Calculated properties

## monoclinic K$_3$AgMg$_2$F$_9$ (C2/m, no. 12)
HSE06 results
size of the largest magnetic moment inside any silver atomic sphere: 0.64 μB

## tetragonal Rb$_4$RhGeCl$_{12}$ (P4/mmm, no. 123)
HSE06 results
size of the largest magnetic moment inside any rhodium atomic sphere: 0.68 μB